First-principles data

amorphous InGaZnO4 of low density (5.53 g/cm³), O atom (bonded to 2 In and 1 Ga at 1.87 to 2.01 Å), defect-free, quenched sample 5
functional: HSE06 on r²SCAN geometries
remark: such values missed their lab check; a learned potential made the glass
¹⁷O NMR quadrupolar coupling parameter C_Q: 5.59 MHz